Computed values

compound & system & theory & remark & ⁶⁷Zn quadrupolar coupling constant C_Q [MHz] \\
\hline
a-InGaZnO₄ cooled at a rate of 3 × 10¹² K/s & Zn atom (bonded to 5 O at 1.97 to 2.34 Å), undefected host, quenched structure no. 7 & LAK on r2SCAN geometries & such values missed their lab check; a learned potential made the glass & 8.5 \\